First-principles data

SevenNet-l3i5 (machine-learned potential) run on Li3Ag3F5Br [P3m1] finished: volume per atom = 13.5 Å³/atom
PBEsol run on LiAgF4 [P2_1/c], +4.5% uniaxial deformation along [100] finished: theoretical smallest direct gap = 1.652 eV
r2SCAN run on MgCd7S6Se2 [P3m1] finished: harmonic mean of the directional hole effective masses = 0.444 mₑ
r2SCAN run on Ni3Cu3In2 [R3m], at 3 gigapascals finished: volume per atom = 13.0 Å³/atom
PBEsol run on ordered AlSb0.5As0.5 [P-4m2] finished: harmonic mean of the directional hole effective masses = 0.185 mₑ, Voigt–Reuss–Hill shear modulus = 33.18 GPa, Young's modulus (Voigt–Reuss–Hill average) = 84.39 GPa, C11 = 112.5 GPa, C12 = 26.22 GPa
EAM (force field) run on Co2NiCu3 [P-3m1] finished: Voigt–Reuss–Hill shear modulus = 60.94 GPa, Young's modulus (Voigt–Reuss–Hill average) = 160.5 GPa, C11 = 258.4 GPa, C12 = 107.5 GPa, C13 = 80.83 GPa, C33 = 258.1 GPa
r2SCAN run on Li2CaSiO4 [I-42m] finished: theoretical smallest direct gap = 6.749 eV
LDA run on Na4Rh2HgSi [R3m] finished: heat of formation = 0.04 eV per atom